- hexagonal lanthanum oxide in P-3m1, carbon at the oxygen position (CO), net spin 0 μB at charge +4 and 1 μB at charge +3, in a metastable form at charge +4: HISS (remark: one charge is never the lowest (negative U); such barriers missed their lab check, and real ones can be far lower) Marcus capture barrier (electron capture at charge +4) 0.30 eV